First-principles data

Zn+Si co-substituted GaN in the zinc blende structure (cation site fractions: Zn 8.33%, Si 8.33%) (σ = 0, single SQS configuration, Ga40Zn4Si4N48) was studied in r2SCAN+rVV10, where its unit-cell volume per cation site equals 22.29 Å3. the ligand-exchange equilibrium [Hf(OH)2(H2O)6]²⁺ + C3H4O4 ⇌ [Hf(C3H2O4)(H2O)6]²⁺ + 2 H2O in water (ligand, in any protonation state: malonate) was studied in r2SCAN-D4/SMD//B3LYP-D4 with 12 explicit outer waters (remark: not checked against measurements, and ωB97M-V/SMD's mean absolute error on binding constants is 1.8 log units), where its logarithmic equilibrium constant log K at 25 °C equals 10.1. Within r2SCAN+rVV10, SiMe3(NMe2) adsorbed on amorphous HfO2 with 6.7 OH per nm² (coverage 0.84 × 10¹⁴ cm⁻², molecular state) (remark: not checked against measurements; one small patch, and a learned potential made the glass) is found to have an adsorbate binding energy Eb (more negative = stronger binding) of -1.18 eV. Within rev-vdW-DF2, O-covered Al3Ti(110) surface with Al termination (atomic O adlayer) (surface cell area 1.4 nm²) (remark: the surface itself rearranges; lies above a mixture of thinner and denser layers in rev-vdW-DF2; may be far too high, as forms that rebuild the surface were set aside) is found to have a work function at an adsorbate density of 12.9 nm⁻² of 5.20 eV, a work function at an adsorbate density of 15.0 nm⁻² of 5.50 eV and a work function at an adsorbate density of 17.1 nm⁻² of 5.60 eV. the aqueous oxidation of the Si-Ge bond of SiH(GeH3)(SiH3)-GeH3 (a cluster model of SiGe) by H2O2 (3 further explicit waters, etchant at 1 mol/L, multistep oxidation) was studied in LC-ωPBE-D3(BJ)/SMD//B3LYP-D4 (remark: this method missed its lab check), where its free energy of the pre-reaction complex with respect to the isolated reactants at 25 °C equals 28.3 kJ/mol, its ΔGIM relative to the sum of the isolated reactants (adduct intermediate, T = 25 °C) equals 114.0 kJ/mol, its Gibbs energy of the second transition state relative to the separated reactants (Ge-O forms, Si-Ge breaks, O-O breaks and 2 H transfers, 25 °C) equals 158.2 kJ/mol and its product-complex free energy at 25 °C, referenced to the free reactants equals -377.2 kJ/mol. Within r2SCAN+rVV10, one NO molecule in Si4O5N2 (amorphous) (within a ring of 6 Si, 1 N and 5 O at a single cell's bottleneck, centred 1.97 Å from the nearest atom of the undeformed glass, tightest contact 2.33 Å from N to O) (remark: a learned potential made the glass; the search can miss sites where the gas takes an electron or reacts) is found to have a hop distance over the barrier of 4.8 Å and a largest net atomic displacement in the glass network on barrier crossing of 0.2 Å. the reaction CH3O* → CH3* + O* on Al/Sc-terminated Al3Sc(111) was studied in RPBE//rev-vdW-DF2 (remark: not checked against measurements), where its reaction energy relative to isolated adsorbed species, without coadsorbate interactions equals -1.25 eV. A C–N defect pair (C_O–N_O) in m-zirconium oxide (lowest-energy structure taken separately for each charge) was studied in DD-r2SCAN (remark: not checked against measurements), where its defect relaxation volume in charge state +3 at EF = E_VBM equals 2.6 Å3, its trace of the relaxation volume tensor for q = +3, EF at the CBM equals 3.5 Å3, its change in formation energy per unit tensile biaxial strain in the (001) plane for charge state +3 with the Fermi level at the valence band maximum equals -66 meV/% and its rate of change of formation energy with axial tensile strain, stress applied along [100] only, charge +3, electron chemical potential at the valence band maximum equals 55 meV/%. Within ωB97M-V/SMD//B3LYP-D4 with no outer waters, the aqueous conversion of [Ni(C7H5N2)(H2O)5]⁺ (octahedral, triplet, ligand bound by 1 ring N) to [Ni(C7H6N2)(OH)(H2O)4]⁺ (octahedral, triplet, ligand bound by 1 ring N, protonated at ring N) (balanced by liquid water; ligand, in any protonation state: benzimidazole) (remark: not checked against measurements) is found to have a standard Gibbs energy change (ΔG°, 25 °C) of 8.1 kJ/mol. Within harmonic transition-state theory on rev-vdW-DF2, SiH3Cl(a) → SiH2Cl(a) + H(a) on the Si-terminated (112) face of the tetragonal polymorph of MoSi2 (remark: this method missed its lab check on barriers) is found to have a lg(k_fwd/s⁻¹) at 200 °C of 8.6, a lg(k_fwd/s⁻¹) at 300 °C of 9.0, a lg(k_fwd/s⁻¹) at 400 °C of 9.4, a log10(k_rev/s⁻¹) at 300 °C, per site at unit coverages of 0.4 and a log10 of the reactive sticking coefficient at 300 °C of -3.2. Within scalar-relativistic MP2, the isolated neutral O–Zr diatomic system (lowest-lying state found, measured from the free-atom dissociation limit) (remark: not checked against measurements) is found to have an interatomic potential at 1.4 Å of -4.721 eV and an interatomic potential at 1.5 Å of -7.057 eV. the bond-breaking step that turns adsorbed AlFI into adsorbed AlI plus fluorine adatom on Al/Co-terminated CoAl(110) was studied in harmonic transition-state theory on optB88-vdW//rev-vdW-DF2 (remark: the same calculation in rev-vdW-DF2 missed its lab check on barriers), where its log10(k_rev/s⁻¹) at 300 °C, per site at unit coverages equals 11.7. The etch step *NH + HCl(g) → Cl (on 1 Ga) + *NH-H (HCl splitting its H-Cl bond) on GaN(10-10) surface with one NH2 on every surface Ga atom and one H on every surface N atom (0.99 nm² surface cell) was studied in r2SCAN+rVV10 (remark: charges from the smooth valence density), where its Σq_Bader (gas-derived atoms, products adsorbed) equals -0.29 e. Within transition-state theory on r2SCAN+rVV10, the reaction RuCp2 → C10H9Ru* + H* (by C-H scission, on the surface's metal atoms; RuCp2 = bis(cyclopentadienyl)ruthenium) at a full inhibitor layer of acetic acid (bound by AcOH → C2H3O2* + ½ H2; 5.6 per nm²), less one molecule per cell, on bare (100) face of TiN (surface cell area 1.78 nm², p = 10 Pa) (remark: not checked against measurements; assumes that the H is carried off; from a constrained structure, not a true saddle; other bonds change too; with estimated vibrations) is found to have a log10 of net reaction events per site per second at 150 °C, disregarding competing reactions of -4.9, a log10 of net reaction events per site per second at 250 °C, disregarding competing reactions of -3.7 and a log10 of net reaction events per site per second at 350 °C, disregarding competing reactions of -3.0. Within scalar-relativistic LDA, a free pair of neutral nitrogen atoms (lowest electronic state found, head-on collision, vs. center-of-mass energy) (remark: not checked against measurements) is found to have a distance of closest approach at 1 eV of 0.810 Å, a distance of closest approach at 3 eV of 0.795 Å, a distance of closest approach at 10 eV of 0.752 Å, a distance of closest approach at 30 eV of 0.673 Å, a distance of closest approach at 100 eV of 0.540 Å and a distance of closest approach at 300 eV of 0.3836 Å. A Ga atom (with a share of the trapped electrons; neighbours O at 1.84, 1.89 and 1.91 Å; nearest metal In at 2.70 Å; 1.37 Å from the defect) at an O vacancy holding one H (charge -1; as H on metal; the missing O was bonded to 3 Ga; nearest metals Ga at 1.4 Å, In at 2.1 Å, Zn at 2.4 Å, Ga at 3.3 Å and Ga at 3.4 Å) in amorphous In-Ga-Zn oxide (In:Ga:Zn = 1:3:2) was studied in DFT (r2SCAN) (remark: such values missed their lab check; a learned potential made the glass; metals trap two of the electrons, and in HSE06 such forms are almost never as stable as charge +1), where its ⁷¹Ga quadrupolar coupling constant C_Q equals 14.4 MHz and its quadrupole asymmetry parameter η equals 0.82. Within HSE06-D3(BJ)//r2SCAN+rVV10, the reaction H2S → SH* + H* (dissociative adsorption) on fully dehydroxylated α-quartz SiO2(0001) surface terminated by siloxane bridges (1.44 nm² supercell) (remark: not checked against measurements) is found to have a ΔE_ads of the pre-reaction complex (negative when bound) of -0.23 eV. Within ωB97X-D3(BJ), the gas-phase ligand exchange InF3 + Zn(C2H5)2 → In(C2H5)F2 + Zn(C2H5)F is found to have a newly formed In–C bond distance in product 1 of 2.12 Å, a Mayer bond order of the new In-C bond in the first product of 1.04, a Hirshfeld charge of In in the first product of 0.78 e, a length of the newly formed Zn–F bond in the second product of 1.76 Å, a Mayer bond order of the second product's new zinc–fluorine bond of 0.79 and a charge on the zinc centre in the second product by Hirshfeld partitioning of 0.56 e. Within HSE06-D3(BJ)//r2SCAN+rVV10, the reaction SnCl2(g) → SnCl2* (addition to dangling bonds; the Sn atom bridges the two sites) at two bonded surface atoms (bare Si and bare Si) on otherwise H-saturated Si(110) (1.25 nm² surface cell) (remark: r2SCAN+rVV10 missed its lab check on barriers; a barrierless path may exist; a lower path may exist) is found to have a ΔE‡ (from the adsorbed state) of 0.20 eV, a transition-state energy relative to the separated reactants of -0.98 eV and a ΔE‡_rev of 0.36 eV. Within PBEsol on r2SCAN geometries, Fe substituting for Ga at the (110) antiphase boundary in gallium(III) arsenide (GaAs) [F-43m] (after in-plane rigid-body translation from the ideal configuration, in the 0 charge state) (remark: not checked against measurements; a structure wasn't relaxed in its final electronic state) is found to have a ΔE_seg (site adjacent to the fault plane, nearest position, negative = segregation favored) of 0.042 eV and a ΔE_seg (most favorable site near the fault, negative = segregation favored) of -0.122 eV. the reaction [Ru(H2O)6]³⁺ + C7H4O3²⁻ ⇌ [Ru(C7H4O3)(H2O)4]⁺ + 2 H2O in aqueous solution (ligand, in any protonation state: salicylate) was studied in r2SCAN-D4/SMD//B3LYP-D4 with no outer waters (remark: the same calculation in ωB97M-V/SMD missed its lab check; the method's mean absolute error on like measurements is 8.8 log units), where its decadic logarithm of the complexation constant at 25 °C equals 41.5. Within DFT (PBEsol), polar orthorhombic ZrO2 with Ce substituting for 6.25% of the cations ((001) film, +2% epitaxial strain, one Zr30Ce2O64 SQS supercell) (remark: not checked against measurements) is found to have a cell parameter a of 5.379 Å, a lattice constant b of 5.179 Å and a cell parameter c of 5.036 Å. Within DFT (r2SCAN), S impurity at the Σ5 (310)[001] symmetric tilt grain boundary in face-centered cubic Cu (replacing copper 1.1 Å from the grain-boundary plane, one solute atom for every 0.81 nm²) (remark: this method missed its lab check) is found to have a segregation energy from substitutional solution in bulk copper (negative when the solute is bound) of -1.03 eV. An N atom (bonded to 1 H at 1.02 Å and 2 Si at 1.74 to 1.75 Å; 4.6 Å into the amorphous Si2N2O from the interface) in a stack of Si2N2O film on the Si(001) substrate was studied in HSE06 ΔSCF (remark: atoms' shifts narrowly missed their lab check; one small model of the interface), where its N 1s XPS peak shift towards higher binding energy from the average position inside the amorphous Si2N2O equals 0.60 eV.